Calculated properties

(110)-oriented Sr$_3$Ga$_2$O$_6$ surface [I4/mmm] by r²SCAN -> γ$_{surf}$ 1.1 J/m2
PbMgCdO$_4$ [Imma] by r²SCAN -> shear modulus 45 GPa, modulus of elasticity in tension 121 GPa
Sc8Ti9RhB36 [R-3m] by r²SCAN -> bulk modulus K 228 GPa
Sr2CuF6 [Cmce] by r2SCAN+rVV10 (remark: the magnetic order is undecided) -> magnetic moment 0.1 μB per atom
Ca$_2$Ag$_2$Hg [C2/m] by r2SCAN+rVV10 -> shear modulus 16 GPa, modulus of elasticity in tension 44 GPa
(101)-oriented Ba$_2$Zn$_3$Ge$_5$ surface [Ibam] by the study of adsorption in HSE06 (starting from r2SCAN's structures) -> HSE06 adsorption energy of H -0.18 eV
ordered Mg$_{0.4}$Cd$_{0.6}$Te$_{0.2}$S$_{0.8}$ [I$\bar{4}$m2] by r²SCAN -> formation enthalpy -1.1 eV/atom
(100)-oriented stibnite Sb$_2$S$_3$ surface by the study of adsorption in HSE06 (starting from r2SCAN+rVV10's structures) -> HSE06 adsorption energy of CO 0.01 eV
CaPdIn$_4$ [Cmcm] by r²SCAN -> formation enthalpy -0.5 eV/atom
(011)-oriented Nd$_2$Au$_5$Zn$_5$ surface [Pmmm] by r²SCAN -> γ$_{surf}$ 1.1 J/m2
LaW4O12 [Im-3m] by r2SCAN+U -> cell volume per atom 14 A^3/atom
Pt$_5$GeP [P4/mmm] by r²SCAN -> formation enthalpy -0.3 eV/atom
Hf15Sn [P-6m2], no spin by r²SCAN -> formation enthalpy -0.1 eV/atom
RbInMo$_2$O$_8$ [P$\bar{3}$m1] by HSE -> calculated smallest direct gap 5.85 eV, mass per unit volume 3.72 g/cm^3, ΔE vs. competing phases -52 meV atom⁻¹
Pt$_2$Al$_3$ [P$\bar{3}$m1] by r2SCAN+rVV10 -> cell volume per atom 16 A^3/atom
CsSH [I4/m] by r2SCAN+rVV10 -> magnetic moment 0.0 μB per atom
hübnerite (manganese(II) tungstate), neutral W vacancy defect by r²SCAN -> total magnetic moment difference (cell with one vacancy minus perfect cell) 0.00 μ_B
MgAl2Te4 [I-4], (211) surface by r2SCAN+rVV10 -> γ$_{surf}$ 0.6 J/m2
(213)-oriented In$_4$As$_3$S surface [I$\bar{4}$2m] by r2SCAN+rVV10 -> γ$_{surf}$ 0.5 J/m2
Sb$_2$TeI [R$\bar{3}$m] by r2SCAN+rVV10 -> magnetic moment 0.0 μB per atom
(10$\bar{1}$1)-oriented Cu$_4$SbP$_{10}$ surface [R3m] by the study of adsorption in HSE06+D4 (starting from r2SCAN's structures) -> adsorption energy of hydrogen from HSE06 with the D4 dispersion correction -0.33 eV, adsorption energy E$_{ads}$ of CO calculated using HSE06 with the D4 dispersion correction -0.90 eV, HSE06+D4 adsorption energy difference ΔE_H* − ΔE_CO* 0.57 eV
(10$\bar{1}$0)-oriented CsMo$_3$S$_3$ surface [P6$_3$/m] by r²SCAN -> r²SCAN adsorption energy of H 1.02 eV, r²SCAN adsorption energy of N 1.72 eV, E$_{ads}$(H) − E$_{ads}$(N) (r2SCAN) -0.694 eV
Mg4Ti5TaO16 [P1] by r²SCAN -> shear modulus 66 GPa, modulus of elasticity in tension 169 GPa
CaNi$_2$Si$_3$ [C2/m] by r²SCAN -> cell volume per atom 15 A^3/atom